Calculated properties

Crystal  Space group  Case  Functional  Result
TaNbMoP3  P-6  -  PBEsol  crystallographic density D_x 8.513 g cm⁻³; mean distance to the closest neighbouring atom 2.480 Å; a-axis length 5.654 Å; lattice parameter c 3.261 Å; mean distance d_avg of the 6 nearest atoms from the Nb site 2.503 Å
Al4Sb3As  P-43m, cubic  -  PET-OMAD-S (machine-learned potential)  bulk modulus B 54 GPa
cubic Rb2S  -  [001] axis strained uniaxially by +2.25%  r2SCAN  electron effective mass m* 0.36 mₑ
HfNbSi2  P4/mmm, tetragonal  -  PBEsol  bulk resistivity × MFP, directional mean 11.99 10⁻¹⁶ Ω m²; bulk resistivity × MFP, basal plane 12.54 10⁻¹⁶ Ω m²; ρ_0 × λ (∥ c) 11.02 10⁻¹⁶ Ω m²; Poisson's ratio (Hill) 0.334